First-principles data

When the band of the wag of NH2 bonded to Hf and Si (mixed with the rock of NH2 bonded to Si; Si-N stretch of NH2 bonded to Si; the lower in wavenumber of 2 such; one mode per cell) at the reacting site after the step N-H* + HfCl4 → N-HfCl3* + HCl on α-cristobalite SiO₂(101) at a coverage of 4.9 NH₂ nm⁻² (in-plane cell area of 1.6 nm²) is calculated with rev-vdW-DF2 (remark: not checked against measurements; one of several forms of this termination; the product may have lower forms), the out-of-plane IR intensity per cell is 1.8 km/mol.